Simulation summary

Q: What does r2SCAN+rVV10 give for 4-atom iron cluster on the (111) surface of platinum (most stable flat-lying geometry) (remark: includes a change of the slab's own moment)?
A: The shortest Fe-Fe distance within the cluster is 2.51 Å, the shortest distance to a surface Pt atom is 2.48 Å, the net Bader charge on the cluster is 2.14 e, the net Hirshfeld spin moment on the cluster is 13.8 μB and the adhesion energy against the free cluster frozen in this shape (positive if bound) is 12.46 eV.